HfB₂ (P6/mmm, No. 191), Ru(B) defect
functional: optB86b-vdW on r2SCAN geometries
remark: not checked against measurements; may not be converged with the cell's size
E_sol(Ru), μ_Ru = E_bulk(Ru), μ_B = E_bulk(B): 6.10 eV

the gas-phase reaction MoO2(iPr-amd)2 → MoO2(iPr-amd) + iPr-amd, iPr-amd: N,N'-diisopropylacetamidinato
functional: a collision-limit estimate on PBE0-D3(BJ)
remark: not checked against measurements
upper-bound log10 k(p→∞) at 200 °C, with k in s⁻¹: -6.6
upper-bound log10 k(p→∞) at 300 °C, with k in s⁻¹: -1.5
upper-bound log10 k(p→∞) at 400 °C, with k in s⁻¹: 2.1

bare anatase TiO2(101), etch step *TiCl3 + HCl(g) → *TiCl3-Cl + H (on 1 O) (HCl splitting its H-Cl bond; once the site has reacted with 3 HCl), 1.16 nm² cell
functional: ωB97M-V//r2SCAN+rVV10
remark: not checked against measurements; other bonds change too; the product isn't quite the equation's
ΔE from the separated reactants to the product: -0.86 eV

o-HfO₂ (Pca2₁, polar), (111) film at +2% biaxial strain, single domain, axis 1 the long one and 3 along the polarization as counted from fluorite
functional: r²SCAN
remark: not checked against measurements
33 component of the piezoelectric stress tensor e: -1.45 C m⁻²
31 component of the piezoelectric stress tensor e: -3.01 C m⁻²
32 component of the piezoelectric stress tensor e: -1.75 C m⁻²
15 component of the piezoelectric stress tensor e: -0.54 C m⁻²
24 component of the piezoelectric stress tensor e: 0.59 C m⁻²